DFT results

Experimentally, TiTe2 (P-3m1) has a = 3.76 Å (hexagonal) and a density of 6.26 g/cm³ (CdI2 type, X-ray diffraction). According to PBE+D3(BJ), 1T-TiTe2 (P-3m1) has a lattice constant a of 3.688 Å, a lattice constant c of 6.354 Å, a density of 6.723 g/cm³ and a mean distance to the nearest neighbour of 2.745 Å.
At the DFT (PBEsol) level, TaZrGe2 (Pmm2) (pressure: 2.5 GPa) shows a lattice constant a of 3.033 Å, a lattice constant b of 4.306 Å, a lattice constant c of 5.323 Å, a density of 9.972 g/cm³, a mean distance to the nearest neighbour of 2.763 Å and a shortest distance from Zr to its first shell of neighbours of 2.809 Å.
At the DFT (PBE) level, Si2CGe (Cm) (uniaxial strain ε = +2% along [100]) shows a lattice constant a of 11.17 Å, a lattice constant b of 3.110 Å, a lattice constant c of 11.21 Å, a density of 3.885 g/cm³, a mean distance to the nearest neighbour of 2.081 Å and a shortest distance from Si to its first shell of neighbours of 1.902 Å.
According to DFT (PBEsol), Mn6O (P-31m) (uniaxial strain ε = +1.5% along [0001]) has a lattice constant a of 4.472 Å, a lattice constant c of 3.982 Å, a density of 8.322 g/cm³, a mean distance to the nearest neighbour of 1.919 Å, a shortest distance from O to its first shell of neighbours of 1.919 Å and a longest distance from O to its first shell of neighbours of 1.919 Å.
According to DFT (PBE), Si3P4 (P63/m) (at 0.5 GPa) has a lattice constant a of 9.762 Å, a lattice constant c of 3.670 Å, a density of 2.283 g/cm³, a mean distance to the nearest neighbour of 2.250 Å, a shortest distance from Si to its first shell of neighbours of 2.246 Å and a longest distance from Si to its first shell of neighbours of 2.258 Å.
At the DFT (PBE) level, ordered Si0.5Ge0.125Sn0.375 (Cm) (+1.2% equibiaxial strain in (001)) shows a lattice constant a of 8.519 Å, a lattice constant b of 8.447 Å, a lattice constant c of 5.912 Å, a density of 4.224 g/cm³, a mean distance to the nearest neighbour of 2.518 Å and a shortest distance from Ge to its first shell of neighbours of 2.497 Å.
According to DFT (PBEsol), Sr2NaO6I (Fm-3m) has a lattice constant a of 8.105 Å, a density of 5.255 g/cm³ and a mean distance to the nearest neighbour of 2.104 Å.
According to DFT (PBEsol), AlIn5P6 (Cm) has a lattice constant a of 17.88 Å, a lattice constant b of 4.109 Å, a lattice constant c of 8.220 Å, a density of 4.448 g/cm³, a mean distance to the nearest neighbour of 2.482 Å and a β of the conventional cell of 103.3 °.
At the DFT (PBE) level, Cu3MgO4 (P-43m) (pressure: 16 GPa) shows a lattice constant a of 4.411 Å, a density of 5.399 g/cm³, a mean distance to the nearest neighbour of 1.909 Å, a shortest distance from O to its first shell of neighbours of 1.908 Å, a longest distance from O to its first shell of neighbours of 1.916 Å and a change in volume of -9.511 %.
As measured, Pt2Si (I4/mmm) at ambient pressure has a density of 16.268 g/cm³ (X-ray). According to DFT (PBE), Pt2Si (P6_3/mmc) (pressure: 10 GPa) has a lattice constant a of 4.090 Å, a density of 16.06 g/cm³, a mean distance to the nearest neighbour of 2.505 Å and a mean distance from the Pt site to its first shell of neighbours of 2.740 Å.
When GeTe (R3m) is measured, a = 4.156, c = 10.663 Å (rhombohedral, hexagonal axes) and the density is 6.2 g/cm³ (approximate). According to DFT (PBEsol), alpha-GeTe has a lattice constant a of 4.156 Å, a lattice constant c of 10.43 Å, a density of 6.395 g/cm³, a mean distance to the nearest neighbour of 2.831 Å and a shortest distance from Ge to another atom of 2.831 Å.
According to DFT (PBEsol), In2AuCl3 (P-3m1) has a lattice constant a of 4.220 Å, a lattice constant c of 10.18 Å, a density of 5.638 g/cm³, a mean distance to the nearest neighbour of 2.920 Å, a shortest distance from In to its first shell of neighbours of 3.076 Å and a longest distance from In to its first shell of neighbours of 3.109 Å.
At the DFT (PBE) level, MoCrTaC3 (P3m1) shows a lattice constant a of 3.093 Å, a lattice constant c of 7.347 Å, a density of 9.953 g/cm³, a mean distance to the nearest neighbour of 2.146 Å, a shortest distance from Mo to its first shell of neighbours of 2.186 Å and a longest distance from Mo to its first shell of neighbours of 2.192 Å.
According to DFT (PBE), ordered Mg0.25Cd0.25Zn0.5Te (Pm) (-0.75% equibiaxial strain in (001)) has a lattice constant a of 6.314 Å, a lattice constant b of 4.460 Å, a lattice constant c of 9.098 Å, a density of 5.043 g/cm³, a mean distance to the nearest neighbour of 2.708 Å and a shortest distance from Zn to its first shell of neighbours of 2.672 Å.
According to DFT (PBE), Ru5W2Ta3 (P2/m) (pressure: 4 GPa) has a lattice constant a of 6.930 Å, a lattice constant b of 2.984 Å, a lattice constant c of 7.511 Å, a density of 15.28 g/cm³, a mean distance to the nearest neighbour of 2.629 Å and a shortest distance from W to its first shell of neighbours of 2.621 Å.
According to DFT (PBE), Ga2InP3 (P3m1) (pressure: 8 GPa) has a lattice constant a of 3.871 Å, a lattice constant c of 9.549 Å, a density of 4.653 g/cm³, a mean distance to the nearest neighbour of 2.340 Å and a mean distance from the Ga site to its 4 nearest neighbours of 2.340 Å.
According to DFT (PBE), ordered PbHf0.5Ti0.5O3 (Pmm2) (uniaxial strain ε = -0.75% along [010]) has a lattice constant a of 4.055 Å, a lattice constant b of 7.952 Å, a lattice constant c of 4.316 Å, a density of 8.791 g/cm³, a mean distance to the nearest neighbour of 2.050 Å and a shortest distance from Ti to its first shell of neighbours of 1.764 Å.
At the DFT-LDA level, In2TeS (Ama2) (at 6 GPa) shows a lattice constant a of 6.562 Å, a lattice constant b of 10.65 Å, a lattice constant c of 10.61 Å, a density of 6.976 g/cm³, a mean distance to the nearest neighbour of 2.704 Å and a shortest distance from In to its first shell of neighbours of 2.472 Å.
According to r2SCAN meta-GGA, Ge2Sb2STe4 (Cm) has a lattice constant a of 13.49 Å, a lattice constant b of 5.996 Å, a lattice constant c of 9.518 Å, a density of 5.545 g/cm³, a mean distance to the nearest neighbour of 2.707 Å and a β of the conventional cell of 133.6 °.
According to DFT (PBEsol), PtNiAl2 (P21) (-0.8% biaxial strain in the (010) plane) has a lattice constant a of 4.689 Å, a lattice constant b of 4.793 Å, a lattice constant c of 4.693 Å, a density of 9.691 g/cm³, a mean distance to the nearest neighbour of 2.448 Å and a shortest distance from Pt to its first shell of neighbours of 2.475 Å.
At the r2SCAN meta-GGA level, Hf3Al3C5 (P63/mmc) shows a lattice constant a of 3.314 Å, a lattice constant c of 27.35 Å, a density of 8.636 g/cm³ and a mean distance to the nearest neighbour of 2.123 Å.
As measured, unstrained LaRh2As2 (tetragonal, P4/nmm) has a = 4.315, c = 9.862 Å. According to r2SCAN meta-GGA, LaRh2As2 (P4/nmm) (+0.75% biaxial strain in the (001) plane) has a lattice constant a of 4.359 Å, a lattice constant c of 9.852 Å, a density of 8.776 g/cm³, a mean distance to the nearest neighbour of 2.636 Å, a shortest distance from As to its first shell of neighbours of 2.455 Å and a longest distance from As to its first shell of neighbours of 2.555 Å.
As measured, AlF3 (R-3c) has a density of 3.2 g/cm³. At the r2SCAN meta-GGA level, ReO3-type AlF3 shows a lattice constant a of 3.592 Å, a density of 3.008 g/cm³, a mean distance to the nearest neighbour of 1.796 Å, a shortest distance from F to its first shell of neighbours of 1.796 Å and a longest distance from F to its first shell of neighbours of 1.796 Å.
At the PBE+D3(BJ) level, Ti3WS3Se5 (Pm) (+1.5% equibiaxial strain in (001)) shows a lattice constant a of 5.914 Å, a lattice constant b of 3.386 Å, a lattice constant c of 12.04 Å, a density of 5.638 g/cm³, a mean distance to the nearest neighbour of 2.467 Å and a shortest distance from S to its first shell of neighbours of 2.399 Å.